orthorhombic Bi1 In4 P2 Sb1 (#25), uniaxial [100] strain of -1.5%, laterally clamped by GGA-PBEsol (remark: doubtful: the k-mesh, or the interpolation on it, may be too coarse) -> energy relative to the unstrained cell 2.338 meV/atom, uniaxial stress, positive in tension -1.279 GPa
triclinic Cs1 Ge1 S5 Ta1 (#2), +3.6% (001) biaxial strain by r²SCAN (remark: doubtful) -> hole mass (harmonic mean over directions) 2.776 m_e
monoclinic Co2 Ni1 Si3 Ti3 (#8), +1.5% (001) biaxial strain by SevenNet-0 (machine-learned potential) -> energy relative to the unstrained cell 3.187 meV/atom, mean in-plane stress, positive in tension 2.312 GPa
orthorhombic Ni3 Pt1 V6 (#38), at 12 GPa by PET-OMat-S (machine-learned potential) -> volume 12.0 Å³/atom
Zr2AlO5 (Cmcm) by MACE-MPA-0 (machine-learned potential) -> energy of formation -3.21 eV/atom
tetragonal Mn1 Nd2 Re1 Sn2 (#115) by GGA-PBEsol -> volume 23.4 Å³/atom
FePt2Ag (P4/mmm) by N12 -> energy of formation -0.11 eV/atom
C8H18P2O4 (C2/m) by LDA (remark: doubtful: it includes the strain energy of another functional's geometry) -> energy of formation -0.45 eV/atom
monoclinic C4H4N8O2 (#14), at 3 GPa by LDA -> computed band gap 2.02 eV
α-BiFeO3, +2% equibiaxial strain in (11-20), other strain components zero by SevenNet-l3i5 (machine-learned potential) -> energy relative to the unstrained cell 6.386 meV/atom, mean in-plane stress, positive in tension 3.763 GPa
Ga2SiGeO6 (P31m), at 9 GPa by HSE -> computed smallest direct gap 5.371 eV, hole mass (harmonic mean over directions) 0.906 m_e
orthorhombic Mo5 Ta3 (#44), -1% (100) biaxial strain by r²SCAN -> lattice constant a 3.227 Å, lattice constant b 4.477 Å, lattice constant c 17.98 Å, density 13.08 g/cm³, mean distance to the nearest neighbour 2.728 Å, shortest distance from Ta to its first shell of neighbours 2.713 Å
orthorhombic Mn1 Ni1 Sn1 (#63) by PET-OMat-S (machine-learned potential) -> shear modulus (Hill average) 25.70 GPa, Young's modulus (Hill average) 71.02 GPa, highest zone-centre vibration of the computed cell 248.5 cm⁻¹, Poisson's ratio (Hill average) 0.382, longitudinal speed of sound in a polycrystal 3.978 km/s, transverse speed of sound in a polycrystal 1.740 km/s
rhombohedral C7 Si2 Ta5 (#160), constrained to the Ge5Si2C7 lattice by rev-vdW-DF2 -> density of states within about 0.4 eV of the Fermi level 0.691 states/eV per atom
rhombohedral Hf1 Se6 V1 Zr1 (#146) by PBEsol+DMFT -> largest lasting moment of a d shell in the paramagnet 1.300 μB, largest instantaneous moment of a d shell 2.071 μB, mass enhancement of the quasiparticles 2.110
Hf5ZrSn2Ge (Amm2), -1.2% uniaxial strain along [010] by SevenNet-0 (machine-learned potential) -> volume 21.6 Å³/atom